DFT results

mBJ gives monoclinic Cs2NaAs7 [P21] a computed excess of the least direct gap over the band gap in mBJ of 0.00 eV.